Compound	System	Functional	Remark	Adsorption energy difference from the bare surface (positive if weaker) [eV]
CHOH(ads) on Ru(10$\bar{1}$5) with an initial EtCp coverage of 1.8 per nm²	slab cell with a surface area of 1.69 nm²	optB88-vdW//rev-vdW-DF2	the same calculation in rev-vdW-DF2 missed its lab check on clean surfaces; the clean surface's cell may differ in width	-0.09